DFT results

α-Al2O3, carbon incorporated on the oxygen sublattice next to gallium incorporated on the aluminum sublattice, charge 0, C1 symmetry by DFT-r2SCAN → d(C–Ga) at the defect 1.894 angstrom, net integrated spin magnetization 2 μB